compound  symmetry  method  remark  formation enthalpy [eV per atom]
tetragonal CuSi2Ta  P4/nmm  DFT-LDA  doubtful: it includes the strain energy of another functional's geometry  -0.4
orthorhombic C4Si3Ti  Pmm2  MS1  -  -0.1
tetragonal AuBaGaSn2  I4mm  WC  -  -0.6
orthorhombic PtRhVW  Pmmm  MACE-MPA-0 (machine-learned potential)  -  -0.4
SrAg2Zn  R3m  r2SCAN meta-GGA  -  -0.2
TaS2F  Imma  GGA-PBEsol  -  -1.3
tetragonal Al3Cu2Pd  P4/mmm  WC  -  -0.4
trigonal As4Au2Ba3Cu2  P-3m1  MACE-MPA-0 (machine-learned potential)  -  -0.7
hexagonal CoMoN2  P63/mmc  DFT-LDA  -  -0.4
rhombohedral F3NO4Sn3  R3  r2SCAN+rVV10  -  -1.4
tetragonal GaInPt2  P4/mmm  vdW-DF-cx  doubtful: it includes the strain energy of another functional's geometry  -0.4
orthorhombic Cs4K2Rb2SSe3  Fmm2  GGA-PBEsol  -  -1.1
monoclinic InSSiTe2  C2  r2SCAN meta-GGA  doubtful: it includes the strain energy of another functional's geometry  -0.4
GaAlO3  R3c  DFT-LDA  -  -2.8
CaPdAuAg  I-4m2  PET-MAD-S 1.6 (machine-learned potential)  -  -0.5
Pd2Co3In3  P-62m  SCAN  doubtful: it includes the strain energy of another functional's geometry  0.0
trigonal Ge3SeTe2  P3m1  PET-OMat-S (machine-learned potential)  -  -0.1
SrAgPdGe2  I-4m2  HSE06 hybrid DFT  -  -0.5
tetragonal Mo2RuV3  P4/mmm  optB88-vdW  -  -0.2
trigonal AlLuO6Y2  P3m1  r2SCAN meta-GGA  -  -3.5
Ti3BC3  P4/mmm  GGA-PBEsol  -  -0.8
Ti4ZrCu  P4/mmm  r2SCAN meta-GGA  -  0.0
trigonal AlBi2In5P4  P3m1  r2SCAN meta-GGA  -  -0.2
monoclinic AuCl2IK2Rb2  P2/m  r2SCAN meta-GGA  -  -1.6
tetragonal AlMo2W  P42/mmc  r2SCAN+SOC  -  -0.2
trigonal Ge2SnV3  P3m1  mBEEF  doubtful: it includes the strain energy of another functional's geometry  0.3
Pb2Si3C4Ge  I-4m2  MACE-MPA-0 (machine-learned potential)  doubtful: it relaxed to a cell whose proportions differ from the given one's by over 8%  0.6
monoclinic CN2TiV2  Cm  SevenNet-l3i5 (machine-learned potential)  -  -1.0
orthorhombic CdPb2S3  Immm  HSE06 hybrid DFT  doubtful: it includes the strain energy of another functional's geometry  -0.6
orthorhombic Au3La2Si  Pmm2  rMS-RPBEl  -  -0.9
tetragonal B2MgRu2  P4/mbm  MACE-MPA-0 (machine-learned potential)  -  -0.3
monoclinic Ag2BaS2SiTe2  C2  PET-MAD-S 1.6 (machine-learned potential)  -  -0.8